Formula; Space group; Functional; Remark; Magnetization M [μB per atom]
W7Rh2Sn; P4/mmm; DFT-PBE; -; 0.0
NaMn4O8; C2/m; DFT-r2SCAN; the magnetic order is undecided; 0.4
Fe₂OBr₄; C2/m; r2SCAN+U+rVV10; -; 0.0
Eu₂SiN₃H; Immm; DFT-r2SCAN; -; 1.7
Pb₄AuCs₃; Pmmn; r2SCAN+rVV10; -; 0.0
trogtalite (CoSe₂); -; DFT-PBE; -; 0.3
CuLuSe₂; P2₁/c; r2SCAN+rVV10; -; 0.0
CsGa3As2S2; I-4m2; r2SCAN+rVV10; -; 0.0
PdPS; C2/c; DFT-PBE; -; 0.0
PtYbF₆; R3̄; DFT-r2SCAN; -; 0.0
GaAgCs₂Br₆; R3̄m; r2SCAN+rVV10; -; 0.0
Ba₂TeCl₃; I4/mmm; DFT-r2SCAN; -; 0.0
Ca3Ga4Al5; P4/mmm; DFT-r2SCAN; -; 0.0
NbMnRa₂O₆; I4/mmm; r2SCAN+U+rVV10; -; 0.0
double perovskite RuYSr₂O₆; -; DFT-r2SCAN; -; 0.0
V₂TaB₆; P6/mmm; DFT-PBE; -; 0.0
Pd₂UGe₂; I4/mmm; r2SCAN+rVV10; -; 0.0
Mg₂BaLi₂Ge₂; R3̄m; DFT-PBE; -; 0.0
Be₁₅Ni₂Sc₂; R3̄m; DFT-r2SCAN; -; 0.0
AlP; Cmc21; HSEsol; -; 0.0
TcF₄; Cmce; r2SCAN+rVV10; -; 0.0
KBi3O4F2; Cm; DFT-r2SCAN; -; 0.0
ThTl₂Cl₆; P3̄m1; DFT-PBE; -; 0.0
AlTlTe₂; I4/mcm; DFT-PBE; -; 0.0